Relaxed structures from a DFT study of these cases:
- C on O's site with added H near the interface of amorphous HfO2 on amorphous In3GaZn2O8
- C on O's site near the interface of amorphous HfO2 on amorphous In3GaZn2O8

They can include metastable forms and reference structures, such as a clean host or a free molecule. Learned potentials proposed many of the starting structures, and made any amorphous part.

A periodic cell (CGa10HHf40In30O159Zn20, charge +4, net moment 1 μB), relaxed in r2SCAN:
261
Lattice="11 0 0 0 11 0 0 0 26.6804" pbc="T T T"
In 1.721 9.229 0.244
O 4.369 5.733 0.339
O 5.077 10.997 0.502
Ga 0.838 4.066 0.733
O 3.469 8.254 0.733
In 9.641 1.811 0.928
O 10.506 5.375 0.915
Zn 5.042 1.861 1.044
O 0.419 7.76 1.145
O 7.001 5.299 1.429
Zn 6.916 7.384 1.412
O 7.406 9.632 1.481
O 8.862 7.328 1.654
In 9.602 9.382 1.773
In 1.891 0.927 1.911
O 0.595 2.592 1.923
O 1.948 5.055 1.949
In 4.856 9.498 1.937
O 0.683 10.202 1.884
In 3.635 6.516 2.095
Zn 7.191 0.426 2.174
In 8.88 5.213 2.311
O 3.567 2.124 2.403
Zn 5.862 4.112 2.374
Ga 0.72 6.42 2.417
O 9.218 0.394 2.458
O 6.395 2.269 2.465
O 9.142 3.16 2.772
O 5.378 7.604 2.753
O 3.112 10.396 2.932
Zn 2.991 3.781 3.187
O 2.093 7.295 3.365
O 4.57 5.005 3.464
O 5.752 10.708 3.528
O 10.511 5.836 3.676
In 1.515 9.23 3.653
Zn 4.204 0.852 3.826
Zn 7.7 2.4 3.887
O 10.266 9.064 3.902
In 10.973 3.328 3.967
O 7.912 5.566 4.243
O 0.666 1.229 4.303
In 9.92 0.1 4.465
In 5.776 6.542 4.581
In 9.224 7.336 4.578
O 1.841 3.891 4.71
O 7.965 0.633 4.871
O 7.278 8.039 4.908
In 6.588 9.883 5.251
O 3.507 1.296 5.543
O 6.983 3.051 5.629
O 9.731 3.505 5.674
O 3.858 6.927 5.695
Ga 8.063 4.577 5.827
O 1.811 9.447 5.758
In 2.622 5.249 6.026
In 1.533 0.906 6.203
O 6.319 5.48 6.294
O 4.751 9.677 6.439
O 9.895 7.765 6.526
Ga 3.297 8.49 6.477
O 10.533 10.992 6.547
In 7.646 1.376 6.792
Zn 5.435 3.577 6.777
Ga 4.309 0.414 6.935
Zn 0.197 9.126 6.905
O 7.428 10.305 7.168
O 0.986 5.408 7.289
O 3.75 4.202 7.414
O 5.635 1.541 7.509
In 10.655 3.846 7.567
O 8.797 5.08 7.568
O 0.768 2.087 7.935
Ga 9.219 6.855 7.915
O 2.812 0.277 7.995
Zn 6.075 6.14 8.002
O 2.674 8.07 8.172
O 8.807 2.155 8.27
In 10.257 0.581 8.606
O 6.18 4.111 8.693
Zn 1.486 6.591 8.718
O 7.57 7.336 8.71
O 0.402 9.73 8.841
In 7.218 9.412 8.975
O 10.553 6.958 9.23
Zn 2.13 1.856 9.306
Zn 5.652 1.648 9.434
In 8.053 3.805 9.42
In 4.155 4.439 9.476
In 2.443 9.764 9.477
O 5.099 6.419 9.674
O 9.062 10.025 9.712
O 10.084 4.195 9.829
O 3.954 2.38 9.886
O 6.348 0 10.176
O 2.509 5.646 10.167
Ga 10.546 8.76 10.267
O 10.107 1.316 10.618
O 4.105 9.209 10.682
O 2.158 0.415 10.774
O 6.816 2.635 10.804
Ga 9.911 5.903 10.761
In 6.809 6.788 10.853
O 1.501 8.219 10.869
In 3.559 7.26 11.028
O 1.613 2.985 11.116
O 8.089 5.222 11.229
O 9.341 7.606 11.246
O 6.926 8.769 11.192
In 8.43 0.268 11.302
Ga 5.535 9.934 11.516
In 10.62 3.071 11.675
Zn 0.604 0.399 11.874
In 3.409 1.964 11.885
C 6.907 2.099 11.999
O 4.01 4.077 12.047
In 2.013 4.812 12.102
O 10.646 9.715 12.067
O 10.867 5.207 12.194
O 5.213 6.761 12.424
O 5.85 1.444 12.484
H 7.502 2.65 12.738
In 1.153 8.387 12.929
In 8.962 8.602 13.024
O 10.731 1.57 13.18
O 2.479 6.631 13.165
O 7.954 10.455 13.156
Ga 4.876 5.11 13.267
Zn 7.957 5.209 13.263
O 5.198 9.954 13.378
O 2.677 1.031 13.555
O 6.401 4.271 13.797
O 1.252 3.895 13.934
O 7.644 7.207 13.873
O 10.567 7.47 13.912
Zn 5.84 7.99 13.883
Hf 6.407 0.43 14.386
O 9.303 4.467 14.384
Hf 0.022 5.561 14.429
Zn 3.4 10.399 14.362
O 2.269 8.809 14.625
Hf 1.216 2.019 14.747
Zn 9.823 0.701 14.844
O 4.265 5.332 15.002
O 5.258 1.981 15.159
O 0.532 10.931 15.314
Hf 3.136 7.041 15.367
O 8.083 0.501 15.478
O 4.927 8.052 15.558
O 10.505 2.41 15.74
Zn 8.307 6.775 15.677
Hf 5.819 3.955 15.813
O 1.495 5.941 15.842
O 5.712 10.69 16.077
O 2.491 2.435 16.232
O 10.001 5.95 16.239
O 3.081 10.776 16.268
O 7.5 2.869 16.401
O 6.922 5.521 16.416
Hf 9.297 3.872 16.478
Hf 1.367 9.757 16.73
Hf 4.312 1.249 16.87
O 7.685 8.071 16.956
O 2.512 7.902 17.227
Hf 5.815 8.941 17.202
Hf 7.834 1.026 17.427
O 4.651 3.483 17.372
O 10.805 8.321 17.37
O 0.175 4.167 17.604
Hf 0.667 6.454 17.706
O 9.515 10.76 17.683
Hf 2.056 3.375 17.942
O 8.652 4.703 18.214
O 5.943 1.3 18.269
O 9.276 2.166 18.258
Hf 9.057 8.872 18.347
Hf 7.081 6.03 18.404
O 5.314 7.39 18.383
O 4.507 9.921 18.507
O 7.224 10.079 18.479
O 1.313 10.713 18.478
O 3.379 1.904 18.677
O 2.215 5.245 18.716
O 0.923 2.182 19.131
Hf 10.522 0.615 19.268
O 6.013 4.832 19.41
Hf 3.638 8.177 19.419
Hf 5.254 3.015 19.469
Hf 10.092 3.743 19.471
O 10.696 5.917 19.509
O 8.353 7.248 19.47
O 1.522 7.75 19.71
O 10.046 9.526 19.99
Hf 5.909 10.709 20.044
Hf 2.528 0.702 20.117
O 6.87 2.423 20.463
O 4.544 1.059 20.72
O 9.848 1.993 20.715
O 8.723 4.551 20.73
Hf 1.556 5.818 20.67
O 3.651 6.598 20.675
O 2.734 9.731 20.741
O 5.09 9.038 20.892
O 0.658 0.212 21.016
O 0.521 4.033 21.042
O 4.308 3.697 21.147
Hf 9.307 6.393 21.163
Hf 0.722 9.098 21.208
O 7.356 10.657 21.361
O 2.32 1.95 21.726
O 0.132 7.008 21.873
Hf 7.515 3.473 21.976
Hf 0.339 2.168 22.106
O 8.021 7.634 22.085
Hf 4.431 5.498 22.239
O 6.444 5.191 22.398
O 2.286 5.653 22.551
Hf 3.919 9.131 22.611
Hf 4.172 2.159 22.67
Hf 8.214 9.543 22.673
O 1.978 8.573 22.828
O 10.229 9.41 22.788
O 4.212 0.032 23.105
O 8.904 5.409 23.087
O 6.216 2.356 23.232
O 8.917 2.631 23.272
O 4.829 7.37 23.277
O 4.055 4.054 23.633
O 0.61 0.68 23.719
O 0.464 3.268 23.824
Hf 7.28 6.589 23.809
Hf 1.37 6.871 23.848
O 7.292 8.649 24.274
O 8.63 10.929 24.26
Hf 9.737 4.213 24.546
O 3.232 1.833 24.561
Hf 7.535 1.709 24.68
Hf 10.518 10.252 24.69
O 6.146 0.189 24.914
O 10.952 5.908 24.923
O 3.755 9.188 24.853
O 5.773 5.792 24.996
O 2.816 6.297 25.071
Hf 4.141 0.11 25.25
O 0.586 8.496 25.24
Hf 1.193 1.893 25.264
O 8.071 3.499 25.505
O 8.416 6.253 25.515
Hf 3.87 4.311 25.606
Hf 4.506 7.37 25.59
Hf 7.285 9.882 26.07
O 10.862 0.562 26.202
O 10.618 3.115 26.198
O 9.296 9.137 26.229
O 2.195 3.48 26.305
Zn 6.785 4.691 26.293
O 5.316 3.152 26.351
Hf 10.046 7.099 26.362
O 2.396 0.288 26.498
O 6.042 8.287 26.564
O 7.925 0.948 26.656

A periodic cell (CGa10HHf40In30O159Zn20, charge +2, net moment 1 μB), relaxed in r2SCAN:
261
Lattice="11 0 0 0 11 0 0 0 26.6804" pbc="T T T"
In 1.712 9.223 0.245
O 4.356 5.717 0.327
O 5.067 10.976 0.478
Ga 0.825 4.059 0.726
O 3.462 8.239 0.719
In 9.621 1.809 0.923
O 10.495 5.371 0.907
Zn 5.057 1.84 1.031
O 0.403 7.755 1.127
O 6.994 5.284 1.426
Zn 6.903 7.374 1.4
O 7.396 9.632 1.472
O 8.848 7.321 1.609
In 9.602 9.37 1.771
In 1.878 0.924 1.92
O 0.58 2.586 1.906
O 1.94 5.04 1.95
In 4.855 9.484 1.929
O 0.687 10.188 1.889
In 3.642 6.498 2.092
Zn 7.206 0.4 2.24
In 8.873 5.227 2.321
O 9.226 0.382 2.444
O 3.565 2.126 2.379
Zn 5.867 4.092 2.384
Ga 0.721 6.422 2.404
O 6.397 2.251 2.464
O 5.381 7.589 2.747
O 9.139 3.171 2.772
O 3.114 10.388 2.915
Zn 2.993 3.77 3.209
O 2.101 7.296 3.333
O 4.579 4.993 3.464
O 5.755 10.687 3.525
O 10.507 5.85 3.666
In 1.529 9.225 3.681
Zn 4.215 0.848 3.799
Zn 7.701 2.428 3.9
O 10.261 9.057 3.896
In 10.969 3.352 3.976
O 0.654 1.255 4.287
O 7.904 5.573 4.26
In 9.929 0.096 4.473
In 5.787 6.524 4.597
In 9.235 7.341 4.627
O 1.848 3.887 4.735
O 7.98 0.661 4.854
O 7.276 8.033 4.928
In 6.6 9.892 5.268
O 3.482 1.283 5.489
O 7.029 3.082 5.64
O 9.772 3.601 5.705
O 3.89 6.893 5.71
O 1.835 9.349 5.775
Ga 8.098 4.605 5.869
In 2.634 5.227 6.083
In 1.524 1.028 6.21
O 6.342 5.471 6.362
O 4.763 9.648 6.435
O 9.951 7.772 6.549
Ga 3.325 8.448 6.513
O 10.584 0.016 6.555
In 7.672 1.387 6.808
Zn 5.463 3.557 6.804
Ga 4.271 0.383 6.887
Zn 0.238 9.154 6.932
O 7.496 10.311 7.132
O 1.001 5.449 7.339
O 5.62 1.497 7.363
O 3.801 4.221 7.455
In 10.656 3.888 7.633
O 8.784 5.147 7.639
O 2.771 0.294 7.94
O 0.812 2.152 7.948
Zn 6.162 6.352 7.949
Ga 9.254 6.923 7.965
O 8.869 2.212 8.255
O 2.792 8.04 8.254
In 10.306 0.62 8.615
O 7.622 7.491 8.715
O 6.189 3.728 8.809
Zn 1.53 6.602 8.777
O 0.435 9.705 8.883
In 7.124 9.574 8.992
Zn 5.698 1.795 9.312
O 10.601 7.041 9.311
Zn 2.144 1.917 9.364
In 8.096 3.83 9.48
In 4.227 4.424 9.527
In 2.485 9.832 9.485
O 5.338 6.333 9.656
O 9.049 10.106 9.692
O 3.982 2.375 9.894
O 10.136 4.227 9.858
O 6.566 0.306 10.069
O 2.647 5.711 10.185
Ga 10.383 8.862 10.241
O 4.431 9.417 10.267
O 10.255 1.314 10.603
In 3.831 7.434 10.7
O 2.212 0.444 10.783
Ga 9.946 5.95 10.796
In 6.974 7.016 10.918
O 1.942 8.291 11.027
O 1.68 3.013 11.144
O 8.139 5.335 11.184
O 6.883 9.021 11.175
In 8.466 0.381 11.321
O 9.24 7.663 11.26
O 7.109 3.067 11.379
Ga 5.513 10.287 11.498
In 10.693 3.079 11.714
Zn 0.669 0.379 11.901
In 3.506 1.899 11.942
O 10.752 9.643 11.998
C 7.467 2.164 12.14
O 4.055 4.063 12.056
In 2.092 4.853 12.09
O 10.937 5.268 12.188
O 5.403 0.967 12.392
O 5.167 6.807 12.361
In 1.226 8.347 12.952
In 9.018 8.648 13.102
O 10.674 1.519 13.175
H 7.226 2.38 13.218
Ga 4.947 5.137 13.208
Zn 8.028 5.185 13.2
O 8.041 10.475 13.204
O 5.149 9.755 13.448
O 2.537 0.925 13.548
O 2.147 6.45 13.513
O 6.455 4.331 13.806
O 7.642 7.207 13.833
O 1.195 3.809 13.903
Zn 5.819 7.963 13.893
O 10.576 7.514 13.958
Hf 6.295 0.368 14.283
O 9.373 4.512 14.361
Hf 0.149 5.587 14.434
Zn 3.404 10.344 14.361
Hf 1.148 1.957 14.737
O 2.261 8.764 14.718
Zn 9.7 0.662 14.778
O 4.278 5.304 14.945
O 5.244 1.984 15.1
O 0.408 10.861 15.314
Hf 3.11 6.953 15.42
O 7.966 0.502 15.477
Zn 8.319 6.761 15.636
O 4.906 7.946 15.607
O 10.43 2.353 15.744
Hf 5.822 3.955 15.772
O 1.541 5.784 16.003
O 5.602 10.663 16.03
O 2.448 2.443 16.2
O 10.034 5.968 16.237
O 2.998 10.812 16.263
O 7.496 2.893 16.394
Hf 9.302 3.884 16.43
O 6.914 5.528 16.396
Hf 1.323 9.739 16.69
Hf 4.275 1.266 16.808
O 7.663 8.058 16.934
Hf 5.781 8.93 17.172
O 4.634 3.479 17.331
O 2.48 7.863 17.292
Hf 7.797 1.034 17.393
O 10.771 8.313 17.38
O 0.118 4.13 17.622
Hf 0.628 6.453 17.738
O 9.471 10.749 17.671
Hf 2.005 3.37 17.911
O 5.898 1.293 18.227
O 8.631 4.695 18.193
O 9.238 2.14 18.281
Hf 9.014 8.867 18.328
Hf 7.061 6.019 18.375
O 5.295 7.386 18.389
O 4.464 9.897 18.496
O 7.182 10.071 18.461
O 1.267 10.694 18.465
O 3.343 1.909 18.644
O 2.177 5.199 18.767
O 0.894 2.163 19.129
Hf 10.481 0.597 19.25
Hf 5.213 3.004 19.425
O 5.983 4.816 19.377
Hf 3.587 8.156 19.373
Hf 10.042 3.718 19.46
O 10.659 5.888 19.526
O 8.328 7.236 19.458
O 1.463 7.719 19.721
O 10.002 9.514 19.988
Hf 5.873 10.694 20.015
Hf 2.489 0.687 20.071
O 6.826 2.403 20.435
O 4.505 1.047 20.688
O 9.81 1.969 20.721
O 8.676 4.54 20.72
Hf 1.517 5.791 20.68
O 3.614 6.601 20.675
O 2.701 9.711 20.713
O 5.068 9.035 20.882
O 0.631 0.197 21.004
O 4.288 3.687 21.128
O 0.471 4.012 21.055
Hf 9.274 6.379 21.151
Hf 0.688 9.086 21.191
O 7.317 10.65 21.349
O 2.293 1.935 21.698
Hf 7.47 3.45 21.947
O 0.093 6.991 21.887
Hf 0.313 2.149 22.086
O 7.988 7.629 22.071
Hf 4.405 5.487 22.216
O 6.418 5.18 22.382
Hf 4.138 2.144 22.639
O 2.262 5.636 22.556
Hf 3.895 9.116 22.578
Hf 8.186 9.539 22.656
O 1.952 8.561 22.811
O 10.202 9.401 22.782
O 4.183 0.018 23.084
O 8.879 5.411 23.08
O 6.181 2.339 23.213
O 8.876 2.629 23.256
O 4.81 7.358 23.265
O 4.033 4.042 23.615
O 0.591 0.665 23.712
O 0.43 3.247 23.812
Hf 7.255 6.585 23.794
Hf 1.345 6.867 23.84
O 8.608 10.928 24.241
O 7.271 8.647 24.262
O 3.204 1.82 24.539
Hf 9.713 4.204 24.527
Hf 7.508 1.706 24.665
Hf 10.493 10.242 24.681
O 3.737 9.178 24.838
O 6.122 0.182 24.894
O 10.929 5.897 24.912
O 5.752 5.78 24.984
O 2.796 6.293 25.064
Hf 4.117 0.099 25.23
O 0.569 8.49 25.232
Hf 1.169 1.883 25.254
O 8.047 3.498 25.49
O 8.39 6.253 25.501
Hf 3.858 4.298 25.588
Hf 4.486 7.364 25.578
Hf 7.263 9.886 26.066
O 10.842 0.553 26.193
O 10.595 3.111 26.186
O 9.275 9.135 26.214
O 5.302 3.13 26.325
O 2.174 3.482 26.281
Zn 6.767 4.688 26.288
Hf 10.022 7.093 26.351
O 2.381 0.283 26.487
O 7.91 0.947 26.63
O 6.03 8.276 26.551

A periodic cell (CGa10HHf40In30O159Zn20, charge +3), relaxed in r2SCAN:
261
Lattice="11 0 0 0 11 0 0 0 26.6804" pbc="T T T"
In 1.713 9.227 0.235
O 4.364 5.722 0.325
O 5.062 10.993 0.486
Ga 0.836 4.061 0.723
O 3.46 8.244 0.719
In 9.638 1.811 0.918
O 10.507 5.376 0.916
Zn 5.04 1.857 1.023
O 0.403 7.766 1.135
O 7 5.295 1.424
Zn 6.91 7.385 1.401
O 7.404 9.626 1.466
O 8.853 7.324 1.651
In 9.604 9.377 1.765
In 1.886 0.928 1.899
O 0.587 2.593 1.916
In 4.855 9.487 1.915
O 0.687 10.198 1.89
O 1.946 5.041 1.953
In 3.643 6.505 2.084
Zn 7.199 0.427 2.15
In 8.875 5.219 2.317
O 9.223 0.391 2.442
O 3.561 2.134 2.378
Zn 5.859 4.101 2.354
Ga 0.721 6.42 2.4
O 6.391 2.263 2.461
O 9.14 3.17 2.789
O 5.38 7.596 2.755
O 3.114 10.393 2.914
Zn 2.992 3.777 3.205
O 2.102 7.291 3.336
O 4.582 4.995 3.461
O 5.759 10.706 3.496
O 10.513 5.842 3.67
In 1.53 9.221 3.662
Zn 4.214 0.854 3.788
Zn 7.692 2.401 3.894
O 10.261 9.067 3.898
In 10.975 3.37 3.976
O 0.649 1.273 4.3
O 7.91 5.569 4.266
In 9.931 0.109 4.458
In 5.79 6.508 4.588
In 9.229 7.342 4.596
O 1.861 3.885 4.746
O 7.982 0.646 4.863
O 7.268 8.019 4.942
In 6.582 9.884 5.217
O 3.486 1.302 5.481
O 7.034 3.059 5.65
O 9.785 3.599 5.709
O 3.899 6.888 5.723
O 1.823 9.331 5.758
Ga 8.104 4.584 5.86
In 2.658 5.217 6.089
In 1.525 1.044 6.207
O 6.326 5.43 6.349
O 4.744 9.655 6.405
O 10.586 0.012 6.541
O 9.935 7.769 6.527
Ga 3.313 8.45 6.501
In 7.649 1.362 6.812
Zn 5.472 3.538 6.83
Ga 4.262 0.389 6.875
Zn 0.228 9.148 6.91
O 7.409 10.298 7.107
O 1.016 5.447 7.327
O 5.599 1.506 7.393
O 3.833 4.245 7.483
In 10.649 3.912 7.639
O 8.764 5.147 7.616
O 2.754 0.293 7.911
O 0.796 2.163 7.944
Zn 6.139 6.314 7.926
Ga 9.217 6.923 7.932
O 8.867 2.183 8.232
O 2.789 8.045 8.248
In 10.318 0.611 8.591
O 7.58 7.48 8.671
Zn 1.518 6.611 8.757
O 6.203 3.688 8.942
In 7.019 9.543 8.946
O 0.442 9.698 8.863
O 10.575 7.05 9.278
Zn 5.636 1.789 9.351
Zn 2.057 1.964 9.416
In 8.138 3.757 9.52
In 2.487 9.853 9.466
O 9.012 10.031 9.531
In 4.217 4.429 9.564
O 5.325 6.337 9.631
O 10.147 4.26 9.817
O 3.914 2.382 9.894
O 6.598 0.331 10.049
O 2.63 5.737 10.169
Ga 10.333 8.826 10.162
O 4.484 9.45 10.168
O 10.191 1.265 10.599
In 3.844 7.459 10.659
O 2.189 0.448 10.777
Ga 9.912 5.929 10.77
In 6.971 7.015 10.887
In 8.427 0.299 11.142
O 2.021 8.355 11.056
O 6.868 9.034 11.132
O 1.572 3.008 11.174
O 8.069 5.287 11.16
O 9.158 7.636 11.212
O 7.686 2.537 11.432
Ga 5.492 10.297 11.499
Zn 0.616 0.349 11.833
In 10.616 3.099 11.91
O 10.716 9.584 11.905
In 3.48 1.903 11.954
O 4.014 4.09 12.007
In 2.036 4.871 12.056
O 10.945 5.418 12.182
O 5.178 6.819 12.322
O 5.376 0.982 12.351
C 8.454 2.831 12.38
In 1.22 8.347 12.942
In 8.999 8.704 13.034
O 8.006 10.611 13.034
O 10.734 1.349 13.221
Ga 4.942 5.141 13.159
Zn 8.024 5.247 13.19
H 8.118 2.493 13.386
O 5.158 9.761 13.421
O 2.143 6.452 13.51
O 2.587 0.957 13.589
O 6.462 4.295 13.692
O 7.649 7.267 13.804
O 1.079 3.801 13.852
Zn 5.807 7.965 13.878
O 10.547 7.596 13.978
Hf 6.279 0.407 14.236
O 9.344 4.643 14.405
Hf 0.146 5.65 14.435
Zn 3.413 10.353 14.381
Hf 1.146 1.937 14.747
O 2.277 8.769 14.7
Zn 9.735 0.628 14.836
O 4.317 5.319 14.903
O 5.248 2.003 15.051
O 7.974 0.42 15.425
Hf 3.123 6.961 15.407
O 0.453 10.886 15.385
Zn 8.365 6.8 15.61
O 4.915 7.958 15.59
O 10.397 2.379 15.709
Hf 5.856 3.955 15.714
O 1.556 5.787 15.99
O 5.602 10.685 15.995
O 2.458 2.476 16.189
O 7.522 2.86 16.322
O 6.986 5.504 16.341
O 10.066 6.017 16.27
O 3.02 10.826 16.286
Hf 9.291 3.921 16.426
Hf 1.359 9.736 16.726
Hf 4.295 1.298 16.788
O 7.666 8.055 16.924
Hf 5.787 8.953 17.156
O 4.71 3.477 17.286
O 2.502 7.862 17.282
Hf 7.81 1.021 17.353
O 10.795 8.328 17.396
O 0.106 4.125 17.614
Hf 0.643 6.462 17.738
O 9.483 10.746 17.655
Hf 1.984 3.37 17.909
O 5.919 1.299 18.207
O 8.62 4.68 18.197
O 9.223 2.126 18.285
Hf 7.065 6.032 18.337
Hf 9.025 8.866 18.318
O 5.305 7.391 18.358
O 7.192 10.077 18.439
O 4.481 9.897 18.491
O 1.282 10.69 18.49
O 3.359 1.938 18.632
O 2.183 5.193 18.758
O 0.89 2.154 19.12
Hf 10.475 0.593 19.254
Hf 5.235 3.019 19.406
O 5.99 4.836 19.354
O 8.329 7.229 19.44
Hf 3.611 8.154 19.373
Hf 10.036 3.71 19.456
O 10.665 5.889 19.518
O 1.481 7.72 19.715
O 10.003 9.515 19.983
Hf 5.886 10.699 20.003
Hf 2.502 0.694 20.059
O 6.831 2.412 20.432
O 4.515 1.045 20.675
O 9.814 1.967 20.723
O 8.69 4.538 20.73
Hf 1.523 5.789 20.674
O 3.627 6.594 20.665
O 2.714 9.716 20.713
O 5.08 9.034 20.874
O 0.641 0.2 21.004
O 0.482 4.008 21.043
O 4.311 3.689 21.121
Hf 9.279 6.383 21.139
Hf 0.701 9.089 21.183
O 7.33 10.651 21.337
O 2.306 1.939 21.689
Hf 7.474 3.45 21.947
O 0.1 6.992 21.88
Hf 0.326 2.15 22.077
O 7.995 7.634 22.065
Hf 4.416 5.486 22.208
O 6.428 5.184 22.381
O 2.271 5.637 22.549
Hf 4.149 2.145 22.628
Hf 3.903 9.122 22.569
Hf 8.194 9.543 22.649
O 1.958 8.563 22.807
O 10.209 9.407 22.778
O 4.2 0.021 23.081
O 8.889 5.419 23.087
O 6.19 2.339 23.22
O 8.878 2.631 23.262
O 4.813 7.363 23.262
O 4.04 4.042 23.609
O 0.602 0.665 23.71
O 0.437 3.247 23.809
Hf 7.265 6.587 23.788
Hf 1.351 6.867 23.83
O 7.279 8.647 24.259
O 8.611 10.927 24.25
O 3.212 1.822 24.535
Hf 9.721 4.203 24.522
Hf 7.513 1.711 24.67
Hf 10.502 10.245 24.673
O 3.738 9.182 24.837
O 6.131 0.182 24.903
O 10.937 5.899 24.915
O 5.759 5.786 24.98
O 2.802 6.293 25.061
Hf 4.126 0.103 25.224
Hf 1.179 1.887 25.246
O 0.574 8.49 25.231
O 8.064 3.496 25.504
O 8.393 6.261 25.513
Hf 3.866 4.304 25.58
Hf 4.49 7.367 25.566
Hf 7.276 9.875 26.053
O 10.849 0.558 26.191
O 10.61 3.118 26.189
O 9.285 9.131 26.219
O 5.314 3.145 26.328
O 2.189 3.478 26.286
Zn 6.784 4.703 26.28
Hf 10.033 7.092 26.349
O 2.385 0.284 26.485
O 6.027 8.284 26.554
O 7.911 0.946 26.651
